DFT results

rhombohedral BiSbSc₂ (R3̄m)
functional: r2SCAN+rVV10
minimum Sc–Sb interatomic distance: 2.93 angstrom
minimum Sc–Bi interatomic distance: 2.99 angstrom

SrNiCuZn (R3m)
functional: DFT-r2SCAN
minimum Ni–Zn interatomic distance: 2.43 angstrom
minimum Cu–Zn interatomic distance: 2.45 angstrom
minimum Sr–Ni interatomic distance: 2.93 angstrom

monoclinic Na₂NbO₆Ru (P2₁/c)
functional: DFT-r2SCAN
minimum Ru–O interatomic distance: 1.93 angstrom
minimum Nb–O interatomic distance: 1.97 angstrom
minimum Na–O interatomic distance: 2.39 angstrom

rhombohedral N₂NaNiO₆ (R3̄)
functional: r2SCAN+U
minimum N–O interatomic distance: 1.28 angstrom
minimum Ni–O interatomic distance: 2.07 angstrom
minimum Na–O interatomic distance: 2.37 angstrom

rhombohedral Ag₇Ca₃Zn₂ (R3̄m)
functional: DFT-r2SCAN
minimum Ag–Zn interatomic distance: 2.67 angstrom
Ag–Ag nearest-neighbor distance: 2.82 angstrom
minimum Ca–Zn interatomic distance: 3.27 angstrom
minimum Ca–Ag interatomic distance: 3.28 angstrom

orthorhombic Au₁₀BiCa (Pmmm)
functional: DFT-r2SCAN
Au–Au nearest-neighbor distance: 2.76 angstrom
minimum Au–Bi interatomic distance: 3.21 angstrom
minimum Ca–Au interatomic distance: 3.22 angstrom

tetragonal La₂PdRh₄Sn₃ (P4̄m2)
functional: DFT-r2SCAN
minimum Rh–Sn interatomic distance: 2.59 angstrom
minimum Rh–Pd interatomic distance: 2.85 angstrom
minimum La–Rh interatomic distance: 3.02 angstrom

orthorhombic InPd₂Sc₂ (Immm)
functional: DFT-r2SCAN
Pd–Pd nearest-neighbor distance: 2.59 angstrom
minimum Sc–Pd interatomic distance: 2.72 angstrom
minimum Pd–In interatomic distance: 2.74 angstrom

triclinic C₆Cr₂Mn₂₁ (P1)
functional: DFT-r2SCAN
minimum Mn–C interatomic distance: 2.05 angstrom
Mn–Mn nearest-neighbor distance: 2.41 angstrom
minimum Cr–Mn interatomic distance: 2.44 angstrom

orthorhombic Au₂Ni₂Y₅ (Cmce)
functional: DFT-r2SCAN
Ni–Ni nearest-neighbor distance: 2.30 angstrom
minimum Y–Au interatomic distance: 2.94 angstrom
minimum Y–Ni interatomic distance: 2.94 angstrom

rhombohedral LaNi₂Zn (R3̄m)
functional: DFT-r2SCAN
minimum Ni–Zn interatomic distance: 2.45 angstrom
minimum La–Ni interatomic distance: 2.75 angstrom

K5Na3Br8 (R-3m)
functional: r2SCAN+rVV10
minimum Na–Br interatomic distance: 3.04 angstrom
minimum K–Br interatomic distance: 3.16 angstrom

tetragonal PPdSr (I4₁md)
functional: DFT-r2SCAN
minimum Pd–P interatomic distance: 2.41 angstrom
minimum Sr–Pd interatomic distance: 3.20 angstrom

rhombohedral Br₆Rb₃Sn (R3̄)
functional: r2SCAN+rVV10
minimum Sn–Br interatomic distance: 2.63 angstrom
minimum Rb–Br interatomic distance: 3.34 angstrom

tetragonal Hg₂MgZr (P4/mmm)
functional: DFT-r2SCAN
minimum Mg–Hg interatomic distance: 2.96 angstrom
minimum Zr–Hg interatomic distance: 3.06 angstrom

tetragonal FeGaIr₂ (I4/mmm)
functional: DFT-r2SCAN
minimum Ir–Fe interatomic distance: 2.61 angstrom
minimum Ir–Ga interatomic distance: 2.61 angstrom